Hf2GeN4 in I-42d; MS-PBEl; m_e*: 0.55 m_e
monoclinic Au₂In₂S₃Se in C2, no. 5; MS0; m_e*: 0.52 m_e
rhombohedral RbLaO₂ in R3̄m, no. 166; optB88-vdW; m_e*: 0.68 m_e
cubic K₃VSe₄ in I4̄3m, no. 217; r2SCAN meta-GGA; m_e*: 1.14 m_e
tetragonal GdScCu₂O₂Te₂ in P4mm, no. 99; HSE06 hybrid DFT; m_e*: 0.82 m_e
triclinic RbB₃S₅ in P1, no. 1; r2SCAN meta-GGA; m_e*: 1.09 m_e
BaSrPb2O6 in Imm2; DFT (PBEsol); m_e*: 0.45 m_e
Mg4CdZnO6 in C2/m; r²SCAN+D3(BJ)-ATM; m_e*: 0.33 m_e
LiIrSe2 in P-3m1; DFT (PBEsol); m_e*: 0.29 m_e
orthorhombic MgCdZn₂Se₄ in Pmm2, no. 25; DFT (PBEsol); m_e*: 0.11 m_e
hexagonal LaScO₃ (lanthanum scandium oxide) in P6̄m2, no. 187; DFT (PBEsol); m_e*: 0.52 m_e
MgTlBiCl6 in P312; DFT-LDA (remark: doubtful); m_e*: 0.81 m_e
hexagonal CaZnOTe in P6₃mc, no. 186; PBEsol+U; m_e*: 0.25 m_e
hexagonal LaTlO₃ in P6₃/mmc, no. 194; r²SCAN+D3(BJ); m_e*: 0.39 m_e
GaAl4AsSb4 in R3m; HISS; m_e*: 0.10 m_e
tetragonal AgHg₂AlS₄ in I4̄2m, no. 121; WC; m_e*: 0.11 m_e
rhombohedral Cd₄ZnS₄Se in R3m, no. 160; DFT-LDA; m_e*: 0.09 m_e
tetragonal Rb₅CuO₂Te in P4/mmm, no. 123; HISS; m_e*: 0.58 m_e
Cs2InGaH4 in Amm2; DFT-LDA (remark: doubtful); m_e*: 0.13 m_e
monoclinic Cd₅ZnTe₄Se₂ in Cm, no. 8; r2SCAN meta-GGA; m_e*: 0.10 m_e
Ca3GeN3 in R-3; r2SCAN meta-GGA; m_e*: 0.87 m_e
monoclinic In₂BiSbSe₄Te₂ in Cm, no. 8; HSE06+D3(BJ) (remark: doubtful); m_e*: 0.23 m_e
Cs2HgGeCl6 in Fm-3m; DFT (PBEsol); m_e*: 0.22 m_e
Li2InGaTe4 in I-4; SCAN+rVV10 (remark: doubtful); m_e*: 0.24 m_e